Computed values

| formula | symmetry | functional | result |
|---|---|---|---|
| Cu$_{2}$NiSiS$_{4}$ | Fmm2 | r2SCAN | maximum magnetic moment on an individual atom 1.28 Bohr magnetons; magnetization 0.00 T; modulus of the electron spin polarization P(E$_{F}$) 0.00 %; ferromagnetic stabilization energy relative to the lowest competing magnetic order -6 meV per magnetic atom |
| V$_{5}$NiIn$_{2}$ | I4/mcm | r2SCAN | maximum magnetic moment on an individual atom 1.53 Bohr magnetons; magnetization 0.00 T; modulus of the electron spin polarization P(E$_{F}$) 0.00 %; ferromagnetic stabilization energy relative to the lowest competing magnetic order -73 meV per magnetic atom |
| Ti$_{2}$O$_{3}$ | Cc | r²SCAN+U | maximum magnetic moment on an individual atom 0.68 Bohr magnetons; magnetization 0.00 T; ferromagnetic stabilization energy relative to the lowest competing magnetic order -37.3 meV per magnetic atom |
| MnFeGe2 | P6/mmm | r2SCAN | maximum magnetic moment on an individual atom 2.36 Bohr magnetons; magnetization 0.01 T; modulus of the electron spin polarization P(E$_{F}$) 13 %; ferromagnetic stabilization energy relative to the lowest competing magnetic order -12 meV per magnetic atom |